{"compound": "amorphous In-Ga-Zn-O (In:Ga:Zn = 1:4:1)", "system": "O atom (bonded to 1 Ga and 3 Zn; 3.55 Å from the defect) at an O vacancy holding one H (charge +1; as H on metal; the missing O was bonded to 3 Ga; nearest metals Ga at 1.8 Å, Ga at 2.0 Å, Ga at 2.2 Å, Ga at 3.1 Å and Zn at 3.1 Å)", "method": "DFT (r2SCAN)", "remark": "such values missed their lab check; a learned potential made the glass", "¹⁷O quadrupolar coupling constant C_Q [MHz]": 2.70, "electric-field-gradient (EFG) asymmetry η": 0.84}
{"compound": "a-InGaO (In:Ga = 2:1)", "system": "O atom (bonded to 2 In and 1 Ga; 3.33 Å from the defect) (the lower in coupling of 2 such) at an O vacancy holding two H (charge +2; as one H on metal and a hydroxyl; the missing O was bonded to 3 In and 1 Ga; nearest metals In at 2.1 Å, Ga at 2.1 Å, In at 2.4 Å, In at 2.6 Å and In at 3.3 Å)", "method": "DFT (r2SCAN)", "remark": "such values missed their lab check; a learned potential made the glass", "¹⁷O quadrupolar coupling constant C_Q [MHz]": 2.94, "electric-field-gradient (EFG) asymmetry η": 0.61}
{"compound": "α-cristobalite SiO2(101) with 4.9 single silanols per nm²", "system": "reaction O-WCl4* + GeH4 → O-WHCl3* + GeH3Cl (ligand swap with a co-reactant; following O-H* + WCl5 → O-WCl4* + HCl; the grafted W is bonded to one O and one OH of the surface), 1.63 nm² cell", "method": "transition-state theory on HSE06-D3(BJ)//r2SCAN+rVV10", "remark": "not checked against measurements", "log10 of the rate in s⁻¹ per unoccupied site for gas-phase reactant at 1 Torr crossing the barrier at 100 °C": -4.4, "log10 of the rate in s⁻¹ per unoccupied site for gas-phase reactant at 1 Torr crossing the barrier at 200 °C": -2.8, "log10 of the rate in s⁻¹ per unoccupied site for gas-phase reactant at 1 Torr crossing the barrier at 300 °C": -1.8, "log10 of the rate in s⁻¹ per unoccupied site for gas-phase reactant at 1 Torr crossing the barrier at 400 °C": -1.0, "common logarithm of the rate constant in s⁻¹ for the adsorbed reactant to cross the barrier at 100 °C": -0.2, "common logarithm of the rate constant in s⁻¹ for the adsorbed reactant to cross the barrier at 200 °C": 2.5}
{"compound": "dissociative attachment of a free electron to ReCl3 (gas phase, products ReCl2⁻ and Cl)", "method": "CCSD(T)//ωB97X-D3(BJ)", "remark": "not checked against measurements", "E_th (thermochemical, 0 K) [eV]": 0.90}
{"compound": "the aqueous equilibrium [Zr(OH)2(H2O)6]²⁺ + C2H5NO2 ⇌ [Zr(C2H5NO2)(OH)2(H2O)4]²⁺ + 2 H2O", "system": "ligand, in any protonation state: glycinate", "method": "DLPNO-CCSD(T)/CBS//B3LYP-D4 plus ωB97M-V/SMD solvation with no outer waters", "remark": "not checked against measurements, and ωB97M-V/SMD's mean absolute error on binding constants is 8.1 log units", "log10(K_eq) at T = 25 °C": 7.6}
{"compound": "gas-phase dissociative electron attachment e⁻ + SeH(OiPr) → Se(OiPr) + H⁻", "method": "r2SCAN-D4//ωB97X-D3(BJ)", "remark": "not checked against measurements", "E_th (thermochemical, 0 K) [eV]": 2.17}
{"compound": "the transition state of the gas-phase protolysis SiHCl3 + CH3OH → SiCl3OCH3 + H2", "system": "singlet path", "method": "ωB97X-D3(BJ)", "d(Si–H) of the breaking bond [Å]": 1.69, "Mayer bond order of the breaking Si–H bond": 0.57, "d(H–O) of the breaking bond [Å]": 1.15, "Mayer bond order of the breaking H–O bond": 0.47, "Si···O separation in the nascent bond [Å]": 1.78, "Mayer bond order between the bond-forming Si and O atoms": 0.80}
{"compound": "Si(100)-(2×1), with one Cl on each dimer atom", "system": "C atom (in C2H5; bonded to 2 H and C, and to Si of the surface) of reacted GaEt3 (split into C4H10ClGa (with Cl from the slab, with no bond to the surface) and C2H5 (on Si)), coverage 0.85 per nm²", "method": "PBEsol ΔSCF on r2SCAN+rVV10 geometries", "remark": "not checked against measurements; other products may be lower", "core-level C 1s binding-energy shift (relative to C bonded to 2 H, C and Ga in gaseous GaEt3) [eV]": -0.40}
{"compound": "reaction hfac* → CHC(CF3)O* + CF3CO* on Ru(0001)", "system": "hfac: hexafluoroacetylacetonate", "method": "RPBE//rev-vdW-DF2", "remark": "not checked against measurements", "reaction energy relative to isolated adsorbed species, without coadsorbate interactions [eV]": -0.23}
{"compound": "Ga2O3 (amorphous)", "system": "O atom (bonded to 3 Ga; 2.91 Å from the defect) at an O vacancy (charge 0; the missing O was bonded to 3 Ga; nearest metals Ga at 1.5 Å, Ga at 1.6 Å, Ga at 2.2 Å, Ga at 3.4 Å and Ga at 3.5 Å)", "method": "LAK on r2SCAN geometries", "remark": "such values missed their lab check; a learned potential made the glass", "¹⁷O quadrupolar coupling constant C_Q [MHz]": 5.02}
{"compound": "a-InZnO (In:Zn = 1:5)", "system": "O atom (bonded to 1 In and 3 Zn; 3.55 Å from the defect) at an O vacancy holding two H (charge +2; as one H on metal and a hydroxyl; the missing O was bonded to 1 In and 3 Zn; nearest metals Zn at 1.9 Å, Zn at 2.2 Å, In at 2.3 Å, Zn at 2.8 Å and Zn at 3.1 Å)", "method": "LAK on r2SCAN geometries", "remark": "such values missed their lab check; a learned potential made the glass; the sign means little, as η is near 1", "¹⁷O quadrupolar coupling constant C_Q [MHz]": 2.67}
{"compound": "aqueous H2O2 oxidation, with HF participating, of the Ge–Si bond in a cluster mimicking SiGe (Ge(SiH3)(OH)2-SiH3)", "system": "1 mol dm⁻³ preassociated etchant, 3 further water molecules treated explicitly, oxidation in more than one elementary step", "method": "ωB97M-V/SMD//B3LYP-D4", "remark": "this method missed its lab check; ωB97M-V's barriers for Ge and SiGe are far above those from measured etch rates", "gas-phase electronic contribution to the activation free energy at 25 °C [kJ/mol]": -26.3, "continuum solvation term of the activation Gibbs energy ΔG‡ at 25 °C [kJ/mol]": 28.8, "contribution of the zero-point energy change to the free energy of activation at 25 °C [kJ/mol]": 5.0, "thermal correction to ΔH‡ at 25 °C (ZPE not included) [kJ/mol]": -0.5, "−TΔS‡ at 25 °C [kJ/mol]": 53.5}
{"compound": "180°-twisted HfSe2 bilayer with AbC AcB stacking", "system": "at 4 GPa vertical pressure, sites listed from the bottom up, capitals for anions", "method": "HSE06 on r2SCAN+rVV10 geometries", "remark": "not checked against measurements", "theoretical bandgap energy [eV]": 1.22}
{"compound": "bare CoSi2(111), ending in a Si-Co-Si trilayer", "system": "surface Si atom (bonded to 3 Co and 2 Si, and to N of the adsorbate; level with the adsorbate-free surface's top heavy atom; one of 2 alike) beside reacted Sn(NMe2)4 (split into C6H18N3Sn (on Co and Si) and C2H6N (on Si)), coverage 0.91 per nm²", "method": "r2SCAN+rVV10", "remark": "other products may be lower", "length of the shortest silicon–cobalt bond [Å]": 2.27, "longest Si–Co bond [Å]": 2.32, "Si-Si bond length (min) [Å]": 2.55, "longest Si–Si bond [Å]": 2.62, "bond length between surface Si and adsorbate N [Å]": 1.90}
{"compound": "substitutional Cl at the O site in a-InGaZnO with In:Ga:Zn = 1:1:4", "method": "HSE06 (relaxed in HSE06)", "remark": "a learned potential made the glass; not checked against measurements; the sites that gave a value needn't be typical", "σ(ΔE_rxn) over sites for filling V_O from ½Cl2 (q = 0 → +1, E_F = E_C) [eV]": 0.12, "σ(ΔE_rxn) over sites for filling V_O from ½Cl2 (q = +2 → +1, E_F = E_C) [eV]": 0.28}
{"compound": "clean Mo(110) surface", "system": "C atom (bonded to 3 H and Si; one of 3 alike) of intact adsorbed SiMe3(NEt2), adsorbate coverage of 0.89 per nm²", "method": "RPBE ΔSCF on r2SCAN+rVV10 geometries", "remark": "its lab check passed, but had no case like this", "BE(C 1s) relative to the Fermi edge with single-line experimental calibration [eV]": 284.27}
{"compound": "iPrOH adsorbed on Ir(111), with a quarter layer of O in fcc hollows (2×2)", "system": "molecular adsorbate, areal density 0.98 nm⁻²", "method": "vdW-DF2", "remark": "not checked against measurements", "binding energy to the surface (negative if bound) [eV]": -0.78}
{"compound": "monoclinic HfO2", "system": "Si-N pair (Si_Hf–N_O), lowest-energy structure taken separately for each charge", "method": "hybrid DFT (HSE06)", "remark": "the supercell may bias an open shell's anisotropy; not checked against measurements", "minimum eigenvalue of the elastic dipole tensor P(q = +2), electron chemical potential at the VBM (positive for a defect that expands the host) [eV]": -9.0, "elastic dipole tensor, middle principal component, q = +2, E_F at VBM, positive if the defect expands the lattice [eV]": 4.1, "largest elastic dipole eigenvalue at charge +2, Fermi energy at the valence-band maximum (positive if the lattice expands) [eV]": 16.0}
{"compound": "amorphous WO3 with 4.1 OH per nm² (a model of tungsten's native oxide)", "system": "reaction O-H* + MoO2Cl2 → O-MoO2Cl* + HCl, 1.46 nm² cell", "method": "ωB97M-V//r2SCAN+rVV10", "remark": "r2SCAN+rVV10 missed its lab check on barriers; a lower path may exist; one patch of a glass that a learned potential made; other bonds change too", "barrier height measured from the adsorbed state [eV]": 0.62, "ΔE‡ relative to the separated reactants [eV]": -0.21}
{"compound": "amorphous organosilicate dielectric (SiCOH) averaging 0.67 methyl groups per silicon atom (simulated as Si27C18O45H54)", "system": "reaction Si-O + HCl → Si-Cl + H-O of one molecule with one Si-O bond, one typical site, d(Si–O) = 1.62 Å, ∠Si–O–Si = 139°, attacked Si coordination 4 O, leaving O coordination 2 Si, molecule not yet present", "method": "r2SCAN+rVV10", "remark": "the glass is a bond-switching model", "net atomic charge on the attacked Si (Bader) [e]": 3.26, "QTAIM charge of the leaving O atom [e]": -1.65}
{"compound": "amorphous Si3N4, surface groups: 4.3 NH2/nm² + 4.3 NH/nm²", "system": "MoO2Cl2 adsorbed on a full inhibitor layer of acetic acid (bound by AcOH + NH2* → C2H3O2* + NH3; 4.3 per nm²), less one molecule per cell,, surface cell area 1.16 nm²", "method": "ωB97M-V//r2SCAN+rVV10", "remark": "not checked against measurements; one patch of a glass that a learned potential made; the slab has a lower form", "adsorption energy for molecular (undissociated) adsorption, negative if favorable [eV]": -1.38}
{"compound": "InGaZnO4 (amorphous)", "system": "O atom (bonded to 1 In, 1 Ga and 1 Zn; 3.67 Å from the defect) at interstitial H (charge +1; as a hydroxyl; nearest metals Ga at 2.4 Å, Ga at 2.6 Å, In at 2.7 Å, In at 2.8 Å and In at 2.8 Å)", "method": "DFT (r2SCAN)", "remark": "such values missed their lab check; a learned potential made the glass", "¹⁷O quadrupolar coupling constant C_Q [MHz]": 5.44, "electric-field-gradient (EFG) asymmetry η": 0.31}
{"compound": "Si dangling bond (three O back bonds) near the interface of SiO2 with the polar faces of 4H-SiC", "system": "4.6 Å into the amorphous SiO2 from interface 1, the Si face, (0001), of 4H-SiC against SiO2, total charge 0, reaction: Si-H + HCl → Si-Cl + H2", "method": "hybrid DFT (HSE06)", "remark": "one path at one site in one model; an end point may not be fully relaxed; not checked against measurements", "activation energy of the forward reaction [eV]": 1.62}
{"compound": "non-crystalline Al2O3 with 7.2 surface OH groups per square nanometer", "system": "reaction O-H* + hexyne → O-(hexyne·H)* (hexyne = 3-hexyne), lateral cell area 1.11 nm², under 10 Pa of gas", "method": "transition-state theory on ωB97M-V//r2SCAN+rVV10", "remark": "r2SCAN+rVV10 missed its lab check on sticking probabilities; a lower path may exist; includes a surface proton's move; one patch of a glass that a learned potential made; the product can fall back, so it assumes a further step that takes 1 s; the slab has a lower form", "log10 of the net rate per site in s⁻¹ at 150 °C, ignoring competing reactions": -16.3, "log10 of the net rate per site in s⁻¹ at 250 °C, ignoring competing reactions": -13.5, "log10 of the net rate per site in s⁻¹ at 350 °C, ignoring competing reactions": -11.7, "log10 of the net rate per site in s⁻¹ at 450 °C, ignoring competing reactions": -11.6}
{"compound": "MgO", "space_group": "Fm-3m", "system": "substitutional Au on the Mg site, net charge: +1, number of unpaired electrons: 2", "method": "DFT (r2SCAN)", "off-center displacement of Au [Å]": 0.00}
{"compound": "amorphous In-Ga-Zn oxide (In:Ga:Zn = 2:1:2)", "system": "Zn atom (with a share of the trapped electrons; neighbours O at 1.96, 1.99 and 2.08 Å; nearest metal Zn at 2.46 Å; 2.44 Å from the defect) at interstitial H (charge -1; as a hydroxyl; nearest metals Ga at 2.4 Å, Zn at 2.4 Å, Zn at 2.6 Å, Zn at 2.7 Å and Zn at 2.9 Å)", "method": "LAK ΔSCF on r2SCAN geometries", "remark": "not checked against measurements; a learned potential made the glass; metals trap two of the electrons, and in HSE06 such forms are almost never as stable as charge +1; includes a lasting rearrangement of the glass; without the cell's charged background, about 0.2 eV higher per unit of positive charge", "XPS chemical shift ΔE_b of the Zn 2p level relative to its mean in the defect-free film [eV]": 0.20}
{"compound": "gaseous AlBr3(OMe2)", "system": "name: tribromo(dimethyl ether)aluminium", "method": "ωB97X-D3(BJ)", "∠(Br–Al–O)_max [°]": 104}
{"compound": "cubic diamond (C)", "system": "substitutional Ni", "lab value": "C (diamond, Fd-3m): defect level above the valence band 3 eV (for Ni, substitutional Ni, 0/- transition (acceptor), photo-EPR)", "method": "DD-RSH-CAM", "remark": "less sure for a partly filled d or f shell; this method missed its lab check", "(2+/+) charge transition level above the VBM [eV]": 0.41, "(2+/+) charge transition level below the CBM [eV]": 5.15, "(+/0) charge transition level above the VBM [eV]": 1.51, "(+/0) charge transition level below the CBM [eV]": 4.04, "(0/−) charge transition level above the VBM [eV]": 2.21, "(0/−) charge transition level below the CBM [eV]": 3.35}
{"compound": "3C-SiC (F-43m) with N on 3.12% of the Si sites (1.5×10²¹ cm⁻³)", "system": "periodic array of neutral dopants, at the undoped r2SCAN lattice, site symmetry 3m", "method": "DFT (r2SCAN)", "remark": "not checked against measurements", "average distance from N to its nearest neighbors [Å]": 1.807, "shortest bond length around N [Å]": 1.601, "largest distance from N to a nearest neighbor [Å]": 2.425, "off-centre displacement of nitrogen [Å]": 0.33, "magnetic moment per dopant atom [μB]": 1, "mean radius R_1 of the replaced atom's first coordination shell in the dopant-free host [Å]": 1.887}
{"compound": "electron-impact ion-pair formation from gas-phase AsH2(SiH3) giving rearranged AsH(SiH3)⁺ and H⁻", "method": "CCSD(T)//ωB97X-D3(BJ)", "remark": "not checked against measurements", "E_th (thermochemical, 0 K) [eV]": 10.47}
{"compound": "Hf", "space_group": "P63/mmc", "system": "Hf vacancy hopping, matrix self-diffusion", "method": "DFT (r2SCAN)", "activation energy for diffusion including vacancy formation, thermal equilibrium vacancies [eV]": 3.60}
{"compound": "the first transition state in the aqueous cleavage of the Si-Si bond of Si(SiH3)(SnH3)(OH)-SiH3 (a cluster model of SiGeSn) by HF2⁻", "system": "3 further explicit waters, etchant at 1 mol/L, associative path; at this point: Si-F forms", "method": "B3LYP-D4/C-PCM", "d(Si–Si) for the bond to the leaving group [Å]": 2.345, "absolute value of the imaginary frequency [cm^-1]": 115, "interatomic distance r(Si-F) for the developing bond [Å]": 2.302, "bond angle between the attacking and departing groups [°]": 79}